DFT results

rSCAN run on gold (R-3m) (remark: doubtful) finished: ΔE vs. FCC = 0.22 meV atom⁻¹
r2SCAN meta-GGA run on BaLaNO (R3m), ε_biax = +1.5% in the (10-10) plane finished: elastic strain energy = 3.250 meV atom⁻¹, average in-plane normal stress (+ tensile, − compressive) = 1.833 GPa
DFT (PBEsol) run on Ga7As4Sb3 (R3m) finished: atomic volume = 25 A^3/atom
PET-OMAD-S (machine-learned potential) run on CaMgPd2Ga2 (P-3m1) finished: Hill shear modulus = 27.36 GPa, Young's modulus (Voigt–Reuss–Hill average) = 72.18 GPa, C11 = 148.1 GPa, C12 = 69.84 GPa, C13 = 44.66 GPa, C33 = 61.31 GPa